Calculated properties

1. α-cristobalite SiO2(101) with 4.9 single silanols per nm², C atom (in C6H16NSi; bonded to 2 H, N and C; one of 2 alike) of the adsorbed product of the step O-H* + SiMe3(NEt2) → O-SiMe2(NEt2)* + CH4, coverage 0.61 per nm²: HSE06 ΔSCF on r²SCAN+rVV10 geometries (remark: its lab check passed, but had no case like this; the product may have lower forms) core-level C 1s binding energy (from the vacuum level of the adsorbate-free surface, calibrated to one measured line) 291.20 eV
2. amorphous Al₂O₃ bearing 7.2 OH groups per square nanometer, C atom (bonded to H, 2 C and Mg; one of 2 alike) of intact adsorbed MgCp2, adsorbate coverage of 0.90 per nm²: r²SCAN ΔSCF on r²SCAN+rVV10 geometries (remark: its lab check passed, but had no case like this; one small patch, and a learned potential made the glass; the surface is metastable, as it has a lower form; partly dissociated, with a bond stretched by over 18%; a bond of the surface opens) core-level C 1s binding energy (from the vacuum level of the adsorbate-free surface, calibrated to one measured line) 287.91 eV
3. hydroxylated monoclinic HfO2(-111), with 2.3 terminal OH and 2.3 bridging OH per nm², C atom (in C5H9O2; bonded to 3 H and C; one of 3 alike) of reacted tBuCOOH (split into C5H9O2 (on Hf) and H (on O)), coverage 0.76 per nm²: r²SCAN ΔSCF on r²SCAN+rVV10 geometries (remark: its lab check passed, but had no case like this; other products may be lower) core-level C 1s binding energy (from the vacuum level of the adsorbate-free surface, calibrated to one measured line) 290.02 eV
4. (0001) face of ruthenium with 25% of its hcp hollows filled by oxygen in a 2×2 superstructure, C atom (bonded to 3 H and Si; one of 3 alike) of intact adsorbed SiMe3Cl, adsorbate coverage of 0.99 per nm²: RPBE ΔSCF on r²SCAN+rVV10 geometries (remark: its lab check passed, but had no case like this; at best metastable, as a reacted form is lower; the hole is probably overscreened in this small cell) core-level C 1s binding energy (from the Fermi level, calibrated to one measured line) 284.49 eV